Computed values

Ti4CuNi (space group P4/mmm, #123), at 4 GPa by rVV10 -> calculated energy band gap 0.0 eV